Task: estimate the r2SCAN result for Nb6Mo5Ga in Immm.
Answer: elastic constant (C44) 70.3 GPa, elastic constant (C55) 93.2 GPa and elastic constant (C66) 68.8 GPa